Relaxed structures from a DFT study of interstitial As at the 30° Shockley partial in Si (Fd-3m)

They can include metastable forms and reference structures, such as a clean host or a free molecule. Learned potentials proposed many of the starting structures, and made any amorphous part.

The defect in the perfect supercell (AsSi576, net moment 1 μB), relaxed in r2SCAN:
577
Lattice="20.0042 -18.8602 0 20.0042 18.8602 0 0 0 15.3993" pbc="T T T"
Si 20.004 -16.503 0
Si 22.225 -15.724 0
Si 22.223 -13.366 0
Si 15.563 -13.342 0
Si 17.788 -12.565 -0.001
Si 24.445 -12.59 0
Si 11.113 -10.208 -0.001
Si 17.787 -10.21 -0.001
Si 24.443 -10.23 0.001
Si 26.664 -9.457 0
Si 13.337 -9.426 -0.001
Si 26.675 -7.093 0.001
Si 35.585 -3.939 0.025
Si 17.788 -3.151 -0.002
Si 4.441 -0.794 -0.001
Si 11.115 -0.796 -0.002
Si 37.788 -0.779 -0.001
Si 0.002 -0.001 0
Si 6.665 -0.015 0
Si 13.339 -0.015 -0.002
Si 26.676 0.005 -0.002
Si 33.35 0.036 0.003
Si 6.662 2.339 0
Si 13.338 2.34 -0.001
Si 26.672 2.364 -0.001
Si 33.348 2.387 0.001
Si 8.887 3.116 0.002
Si 15.562 3.124 -0.001
Si 28.886 3.173 0.003
Si 35.571 3.166 0.001
Si 8.882 5.468 0.002
Si 15.562 5.478 0.001
Si 22.226 5.497 -0.002
Si 28.889 5.524 -0.001
Si 11.113 6.236 0.009
Si 17.781 6.274 -0.001
Si 24.447 6.288 -0.002
Si 31.116 6.297 -0.001
Si 11.108 8.582 0.011
Si 17.78 8.631 0
Si 13.35 9.338 0.032
Si 20.001 9.423 -0.002
Si 26.667 9.436 -0.001
Si 20.002 11.781 -0.001
Si 26.669 11.791 -0.002
Si 22.224 12.569 -0.001
Si 22.225 14.925 -0.001
Si 17.796 15.717 0.005
Si 31.098 -2.941 0.078
Si 31.082 -0.622 0.06
Si 13.378 11.68 0.064
Si 18.894 -15.715 1.925
Si 18.893 -13.358 1.924
Si 25.559 -13.371 1.924
Si 14.449 -12.562 1.925
Si 21.115 -12.576 1.925
Si 14.45 -10.208 1.924
Si 21.116 -10.219 1.925
Si 27.782 -10.233 1.923
Si 10 -9.426 1.923
Si 16.674 -9.428 1.924
Si 23.337 -9.436 1.925
Si 10.002 -7.071 1.923
Si 16.676 -7.073 1.923
Si 23.343 -7.077 1.923
Si 30.002 -7.095 1.917
Si 12.226 -6.289 1.923
Si 18.9 -6.291 1.923
Si 25.565 -6.293 1.922
Si 32.215 -6.284 1.905
Si 5.554 -3.931 1.923
Si 12.228 -3.934 1.923
Si 18.902 -3.935 1.922
Si 25.571 -3.933 1.922
Si 32.245 -3.912 1.901
Si 7.779 -3.151 1.924
Si 14.452 -3.152 1.923
Si 21.125 -3.149 1.923
Si 27.795 -3.144 1.91
Si 34.462 -3.129 1.928
Si 1.112 -0.788 1.925
Si 7.778 -0.796 1.924
Si 14.452 -0.797 1.923
Si 21.122 -0.791 1.923
Si 27.782 -0.779 1.926
Si 34.453 -0.77 1.924
Si 3.334 -0.005 1.924
Si 10.002 -0.016 1.925
Si 16.675 -0.012 1.923
Si 23.343 -0.004 1.923
Si 36.677 0.007 1.924
Si 10.001 2.337 1.926
Si 16.674 2.344 1.925
Si 3.333 2.352 1.924
Si 23.34 2.355 1.923
Si 36.675 2.365 1.924
Si 5.556 3.133 1.924
Si 12.227 3.114 1.929
Si 18.895 3.134 1.923
Si 25.56 3.147 1.924
Si 32.228 3.165 1.928
Si 12.227 5.465 1.934
Si 18.893 5.492 1.924
Si 25.559 5.504 1.924
Si 32.23 5.518 1.926
Si 14.455 6.237 1.939
Si 7.778 6.27 1.925
Si 21.114 6.282 1.923
Si 27.778 6.301 1.926
Si 21.113 8.639 1.924
Si 27.779 8.655 1.924
Si 10.002 9.406 1.923
Si 16.667 9.415 1.925
Si 23.334 9.429 1.923
Si 16.668 11.777 1.924
Si 23.335 11.785 1.924
Si 18.891 12.568 1.924
Si 25.556 12.575 1.923
Si 18.901 14.928 1.929
Si 21.121 15.714 1.926
Si 29.97 0.096 1.975
Si 29.988 2.432 1.951
Si 14.459 8.583 1.951
Si 20.004 -16.503 3.849
Si 22.227 -15.72 3.849
Si 15.559 -13.354 3.849
Si 22.227 -13.363 3.849
Si 17.782 -12.572 3.849
Si 24.45 -12.58 3.849
Si 11.113 -10.207 3.849
Si 17.783 -10.216 3.849
Si 24.451 -10.222 3.848
Si 13.337 -9.426 3.849
Si 20.006 -9.433 3.849
Si 26.675 -9.438 3.847
Si 13.339 -7.071 3.848
Si 20.009 -7.076 3.849
Si 26.677 -7.079 3.846
Si 8.889 -6.287 3.848
Si 15.563 -6.29 3.848
Si 22.232 -6.291 3.849
Si 28.899 -6.291 3.843
Si 8.892 -3.933 3.848
Si 15.565 -3.936 3.847
Si 22.235 -3.934 3.849
Si 28.898 -3.93 3.839
Si 11.116 -3.152 3.849
Si 17.789 -3.153 3.847
Si 4.447 -3.146 3.849
Si 24.459 -3.148 3.847
Si 31.119 -3.135 3.834
Si 4.445 -0.789 3.849
Si 11.116 -0.797 3.849
Si 17.788 -0.798 3.846
Si 24.452 -0.789 3.85
Si 31.114 -0.769 3.846
Si 37.785 -0.784 3.849
Si 0 -0.001 3.849
Si 6.669 -0.007 3.849
Si 20.009 -0.008 3.847
Si 33.338 0.01 3.849
Si 6.668 2.349 3.849
Si 20.007 2.35 3.847
Si 33.339 2.368 3.849
Si 8.892 3.131 3.849
Si 22.228 3.139 3.847
Si 35.562 3.149 3.849
Si 8.891 5.488 3.849
Si 22.226 5.497 3.847
Si 11.115 6.27 3.85
Si 24.446 6.289 3.847
Si 11.114 8.629 3.849
Si 24.446 8.646 3.847
Si 13.333 9.423 3.845
Si 20.002 9.425 3.849
Si 26.665 9.442 3.846
Si 13.328 11.79 3.838
Si 20.001 11.783 3.85
Si 26.668 11.795 3.847
Si 15.553 12.571 3.845
Si 22.224 12.571 3.849
Si 17.784 15.718 3.849
Si 35.566 -3.929 3.851
Si 13.34 -0.017 3.85
Si 26.671 0.003 3.85
Si 13.341 2.336 3.852
Si 26.67 2.364 3.851
Si 15.565 3.118 3.855
Si 28.879 3.188 3.87
Si 15.567 5.471 3.861
Si 28.884 5.536 3.86
Si 17.782 6.276 3.85
Si 31.115 6.299 3.85
Si 17.78 8.635 3.85
Si 22.23 14.928 3.85
Si 18.893 -15.717 5.773
Si 18.893 -13.36 5.773
Si 25.562 -13.366 5.773
Si 14.447 -12.569 5.773
Si 21.117 -12.576 5.773
Si 14.448 -10.213 5.773
Si 21.118 -10.219 5.773
Si 27.785 -10.225 5.773
Si 9.999 -9.423 5.773
Si 16.671 -9.431 5.773
Si 23.342 -9.435 5.773
Si 10.002 -7.069 5.773
Si 16.674 -7.075 5.773
Si 23.344 -7.077 5.773
Si 30.007 -7.078 5.773
Si 12.226 -6.288 5.773
Si 18.897 -6.292 5.773
Si 25.568 -6.292 5.773
Si 32.227 -6.285 5.773
Si 5.558 -3.93 5.773
Si 12.228 -3.934 5.773
Si 18.899 -3.936 5.773
Si 25.571 -3.933 5.773
Si 32.225 -3.922 5.773
Si 14.453 -3.155 5.773
Si 7.781 -3.148 5.773
Si 21.122 -3.149 5.773
Si 27.795 -3.146 5.773
Si 34.45 -3.14 5.773
Si 1.111 -0.788 5.773
Si 7.781 -0.792 5.773
Si 14.454 -0.801 5.773
Si 21.118 -0.792 5.773
Si 27.786 -0.786 5.773
Si 34.45 -0.781 5.773
Si 3.334 -0.003 5.773
Si 10.004 -0.01 5.773
Si 16.678 -0.021 5.773
Si 23.339 -0.003 5.773
Si 30.006 0.01 5.773
Si 36.673 0.003 5.773
Si 10.004 2.346 5.773
Si 16.68 2.332 5.773
Si 3.334 2.354 5.773
Si 23.337 2.355 5.773
Si 30.003 2.372 5.773
Si 36.674 2.361 5.773
Si 5.557 3.137 5.773
Si 12.228 3.128 5.773
Si 18.897 3.133 5.773
Si 25.556 3.148 5.773
Si 32.226 3.154 5.773
Si 12.227 5.485 5.773
Si 18.896 5.491 5.773
Si 25.556 5.507 5.773
Si 32.227 5.51 5.773
Si 7.781 6.277 5.773
Si 14.447 6.277 5.773
Si 21.116 6.282 5.773
Si 27.769 6.322 5.773
Si 14.443 8.64 5.773
Si 21.114 8.639 5.773
Si 27.775 8.67 5.773
Si 10.004 9.422 5.773
Si 16.666 9.425 5.773
Si 23.335 9.429 5.773
Si 16.663 11.784 5.773
Si 23.336 11.786 5.773
Si 18.887 12.571 5.773
Si 25.558 12.575 5.773
Si 18.894 14.929 5.773
Si 21.117 15.715 5.773
Si 20.004 -16.503 7.697
Si 22.227 -15.72 7.697
Si 15.559 -13.354 7.697
Si 22.227 -13.363 7.697
Si 17.782 -12.573 7.697
Si 24.45 -12.58 7.697
Si 11.113 -10.207 7.697
Si 17.783 -10.216 7.697
Si 24.452 -10.222 7.698
Si 13.337 -9.426 7.697
Si 20.006 -9.433 7.697
Si 26.675 -9.438 7.699
Si 13.339 -7.071 7.698
Si 20.009 -7.076 7.697
Si 26.677 -7.079 7.7
Si 8.889 -6.287 7.698
Si 15.563 -6.29 7.698
Si 22.232 -6.291 7.697
Si 28.899 -6.29 7.703
Si 8.892 -3.933 7.698
Si 15.565 -3.936 7.699
Si 22.235 -3.934 7.697
Si 28.898 -3.929 7.706
Si 35.566 -3.929 7.695
Si 11.116 -3.152 7.697
Si 17.789 -3.153 7.699
Si 4.446 -3.146 7.697
Si 24.458 -3.148 7.699
Si 31.119 -3.135 7.712
Si 4.445 -0.789 7.697
Si 11.116 -0.797 7.696
Si 17.788 -0.798 7.7
Si 24.452 -0.789 7.696
Si 31.114 -0.769 7.7
Si 37.786 -0.784 7.697
Si 0 -0.001 7.697
Si 6.668 -0.007 7.697
Si 13.341 -0.017 7.696
Si 20.009 -0.008 7.699
Si 26.671 0.003 7.695
Si 33.338 0.01 7.697
Si 6.668 2.349 7.697
Si 13.341 2.336 7.693
Si 20.007 2.35 7.698
Si 26.67 2.364 7.695
Si 33.339 2.368 7.697
Si 8.892 3.131 7.697
Si 15.565 3.118 7.69
Si 22.227 3.139 7.699
Si 35.562 3.149 7.697
Si 28.879 3.188 7.677
Si 8.891 5.488 7.697
Si 15.567 5.471 7.685
Si 22.226 5.497 7.699
Si 28.884 5.536 7.686
Si 11.115 6.27 7.696
Si 17.782 6.276 7.696
Si 24.446 6.289 7.699
Si 31.115 6.299 7.695
Si 11.114 8.629 7.696
Si 17.78 8.635 7.696
Si 24.446 8.646 7.698
Si 13.333 9.424 7.7
Si 20.002 9.425 7.697
Si 26.665 9.442 7.7
Si 13.328 11.791 7.708
Si 20.001 11.783 7.696
Si 26.668 11.795 7.699
Si 15.553 12.571 7.701
Si 22.224 12.571 7.697
Si 22.23 14.928 7.696
Si 17.784 15.718 7.696
Si 18.894 -15.715 9.621
Si 18.893 -13.358 9.621
Si 25.559 -13.371 9.622
Si 14.449 -12.562 9.62
Si 21.115 -12.576 9.621
Si 14.45 -10.208 9.621
Si 21.116 -10.219 9.621
Si 27.782 -10.233 9.622
Si 10 -9.426 9.623
Si 16.674 -9.428 9.622
Si 23.337 -9.436 9.621
Si 10.002 -7.071 9.623
Si 16.676 -7.073 9.623
Si 23.343 -7.077 9.623
Si 30.002 -7.094 9.629
Si 12.226 -6.289 9.623
Si 18.9 -6.291 9.623
Si 25.565 -6.293 9.624
Si 32.215 -6.284 9.642
Si 5.554 -3.931 9.623
Si 12.228 -3.934 9.623
Si 18.902 -3.935 9.624
Si 25.571 -3.933 9.624
Si 32.245 -3.912 9.646
Si 7.779 -3.151 9.622
Si 14.452 -3.152 9.623
Si 21.125 -3.148 9.624
Si 27.794 -3.144 9.635
Si 34.461 -3.129 9.617
Si 1.112 -0.788 9.621
Si 7.778 -0.796 9.621
Si 14.452 -0.797 9.622
Si 21.122 -0.791 9.623
Si 27.782 -0.778 9.62
Si 34.453 -0.77 9.622
Si 3.334 -0.005 9.621
Si 10.002 -0.016 9.621
Si 16.675 -0.012 9.622
Si 23.343 -0.004 9.623
Si 36.677 0.007 9.622
Si 29.97 0.096 9.571
Si 10.001 2.337 9.619
Si 16.674 2.344 9.621
Si 3.333 2.352 9.621
Si 23.34 2.355 9.623
Si 29.988 2.432 9.596
Si 36.675 2.365 9.622
Si 5.556 3.133 9.621
Si 12.227 3.114 9.617
Si 18.895 3.134 9.622
Si 25.56 3.147 9.622
Si 32.228 3.165 9.618
Si 12.227 5.465 9.612
Si 18.893 5.492 9.622
Si 25.559 5.504 9.622
Si 32.23 5.518 9.62
Si 14.455 6.237 9.606
Si 7.778 6.27 9.621
Si 21.114 6.282 9.623
Si 27.778 6.301 9.62
Si 14.459 8.583 9.594
Si 21.113 8.639 9.622
Si 27.779 8.655 9.622
Si 10.002 9.407 9.623
Si 16.667 9.415 9.621
Si 23.334 9.429 9.623
Si 16.668 11.777 9.621
Si 23.335 11.785 9.622
Si 18.891 12.568 9.622
Si 25.556 12.575 9.623
Si 18.901 14.928 9.617
Si 21.121 15.714 9.62
Si 20.004 -16.503 11.546
Si 22.225 -15.724 11.546
Si 22.223 -13.366 11.546
Si 15.563 -13.342 11.545
Si 17.788 -12.565 11.547
Si 24.445 -12.589 11.546
Si 11.113 -10.208 11.547
Si 17.787 -10.21 11.547
Si 24.443 -10.23 11.545
Si 26.664 -9.457 11.546
Si 13.337 -9.426 11.547
Si 20.01 -9.43 11.547
Si 13.339 -7.071 11.548
Si 20.012 -7.074 11.548
Si 26.675 -7.093 11.546
Si 8.889 -6.288 11.548
Si 15.563 -6.29 11.548
Si 22.235 -6.29 11.549
Si 8.891 -3.933 11.548
Si 15.565 -3.934 11.548
Si 22.238 -3.933 11.549
Si 35.584 -3.939 11.521
Si 11.115 -3.151 11.548
Si 17.788 -3.151 11.548
Si 4.442 -3.149 11.548
Si 31.098 -2.942 11.468
Si 4.441 -0.794 11.547
Si 11.115 -0.796 11.547
Si 17.787 -0.795 11.547
Si 24.456 -0.789 11.548
Si 37.788 -0.779 11.547
Si 31.083 -0.623 11.487
Si 0.002 -0.001 11.546
Si 6.665 -0.015 11.546
Si 13.339 -0.015 11.547
Si 20.009 -0.007 11.548
Si 26.676 0.005 11.548
Si 33.35 0.036 11.544
Si 6.662 2.339 11.546
Si 13.338 2.34 11.546
Si 20.007 2.351 11.547
Si 26.672 2.364 11.547
Si 33.348 2.387 11.545
Si 8.887 3.116 11.544
Si 15.562 3.124 11.547
Si 22.228 3.14 11.548
Si 28.886 3.173 11.543
Si 35.572 3.166 11.545
Si 8.882 5.468 11.544
Si 15.562 5.478 11.545
Si 22.226 5.497 11.547
Si 28.889 5.524 11.546
Si 11.113 6.236 11.537
Si 17.781 6.274 11.547
Si 24.447 6.288 11.547
Si 31.116 6.297 11.547
Si 11.108 8.582 11.535
Si 17.78 8.631 11.546
Si 24.447 8.645 11.547
Si 13.35 9.337 11.514
Si 20.001 9.423 11.547
Si 26.667 9.436 11.547
Si 13.379 11.679 11.481
Si 20.002 11.781 11.546
Si 26.669 11.791 11.547
Si 22.224 12.569 11.547
Si 22.225 14.926 11.547
Si 17.796 15.717 11.541
Si 28.909 -6.331 11.567
Si 28.932 -3.941 11.562
Si 24.462 -3.148 11.55
Si 15.563 12.558 11.555
Si 18.914 -15.69 13.473
Si 25.523 -13.417 13.473
Si 18.905 -13.34 13.473
Si 14.45 -12.564 13.473
Si 21.126 -12.566 13.473
Si 27.698 -10.338 13.473
Si 14.45 -10.209 13.473
Si 21.123 -10.212 13.473
Si 10.001 -9.426 13.473
Si 16.674 -9.428 13.473
Si 23.345 -9.432 13.473
Si 29.906 -7.365 13.473
Si 10.002 -7.071 13.473
Si 16.675 -7.073 13.473
Si 23.349 -7.075 13.473
Si 32.228 -6.919 13.472
Si 12.226 -6.289 13.473
Si 18.899 -6.29 13.473
Si 25.573 -6.295 13.473
As 31.112 -4.944 13.469
Si 5.555 -3.932 13.473
Si 12.228 -3.934 13.473
Si 18.901 -3.934 13.473
Si 25.581 -3.934 13.473
Si 7.779 -3.15 13.473
Si 14.452 -3.152 13.473
Si 21.124 -3.148 13.473
Si 27.802 -3.141 13.473
Si 32.357 -3.053 13.474
Si 34.638 -3.047 13.472
Si 1.103 -0.797 13.473
Si 7.778 -0.795 13.473
Si 14.452 -0.797 13.473
Si 21.122 -0.79 13.473
Si 27.788 -0.779 13.473
Si 34.512 -0.7 13.473
Si 3.324 -0.019 13.473
Si 10.002 -0.014 13.473
Si 16.675 -0.013 13.473
Si 23.343 -0.003 13.473
Si 29.994 0.053 13.473
Si 36.72 0.069 13.473
Si 3.316 2.332 13.473
Si 10.001 2.341 13.473
Si 16.674 2.343 13.472
Si 23.34 2.355 13.473
Si 29.997 2.4 13.473
Si 36.699 2.41 13.473
Si 5.536 3.1 13.473
Si 12.226 3.12 13.473
Si 18.895 3.134 13.473
Si 25.561 3.147 13.473
Si 32.23 3.161 13.473
Si 12.224 5.474 13.473
Si 18.893 5.491 13.473
Si 25.559 5.505 13.473
Si 32.23 5.516 13.473
Si 7.735 6.193 13.473
Si 14.449 6.256 13.473
Si 21.114 6.281 13.473
Si 27.778 6.302 13.473
Si 14.45 8.61 13.473
Si 21.113 8.639 13.473
Si 27.779 8.656 13.473
Si 9.914 9.197 13.473
Si 16.668 9.41 13.473
Si 23.334 9.428 13.473
Si 16.675 11.769 13.473
Si 23.335 11.785 13.473
Si 18.893 12.566 13.473
Si 25.557 12.573 13.473
Si 18.891 14.923 13.473
Si 21.112 15.708 13.473
Si 20.01 -9.43 15.398
Si 13.339 -7.071 15.398
Si 20.012 -7.074 15.397
Si 8.889 -6.288 15.398
Si 15.563 -6.29 15.398
Si 22.235 -6.29 15.396
Si 28.909 -6.331 15.379
Si 8.891 -3.933 15.398
Si 15.565 -3.934 15.398
Si 22.238 -3.933 15.397
Si 28.933 -3.941 15.382
Si 11.115 -3.151 15.398
Si 4.443 -3.149 15.398
Si 24.462 -3.148 15.395
Si 17.787 -0.795 15.398
Si 24.456 -0.789 15.397
Si 20.009 -0.007 15.398
Si 20.007 2.351 15.398
Si 22.228 3.14 15.398
Si 24.447 8.645 15.398
Si 15.563 12.558 15.39
